DFT results

[r2SCAN+U] Cs2KNiF6 (Fm-3m): largest atomic moment = 2.24 μB, magnetisation = 0.19 T